First-principles data

According to r2SCAN, Li2MgCd in Fm-3m has a calculated bandgap of 0.00 eV.
At the r²SCAN+rVV10 level, NaSc₂BiO₆ in R3 (8 GPa) shows a calculated bandgap of 2.32 eV.